Ga₂SrS₄ (I422)
functional: r2SCAN shifted to the HSE06 gap
long-wavelength refractive index: 2.19
ε_∞: 4.82
refractive index at 589 nm: 2.27
long-wavelength birefringence: 0.145
589 nm birefringence: 0.163
Abbe value: 22

InAgMgY (F-43m)
functional: r2SCAN
modulus of rigidity: 26.3 GPa
modulus of elasticity: 69.6 GPa
transverse contraction ratio: 0.32
ρ: 6.21 g/cm³
bulk modulus −V(∂P/∂V): 65.4 GPa
universal anisotropy index (5G_V/G_R + K_V/K_R − 6): 1.6

Sn₄Au₃MgBa₂ (P-4m2)
functional: r2SCAN
electric field gradient V_zz at Ba: 5.59 ×10²¹ V/m²
asymmetry parameter of the electric field gradient at Ba: 0.03
magnitude of the Ba quadrupole coupling constant: 31.9 MHz
highest nuclear quadrupole resonance frequency of barium: 15.9 MHz
electric field gradient V_zz at Mg: -0.96 ×10²¹ V/m²
asymmetry parameter of the electric field gradient at Mg: 0.00

BaMn2O4(O2)2 (Fddd)
functional: r2SCAN
occupation n_5p per Ba atom: 5.9
occupied Ba 5p band center relative to the valence band maximum: -10.84 eV
occupation n_3d per Mn atom: 4.9
occupied Mn 3d band center relative to the valence band maximum: -2.87 eV
occupation n_2p per O atom: 4.5
occupied O 2p band center relative to the valence band maximum: -3.43 eV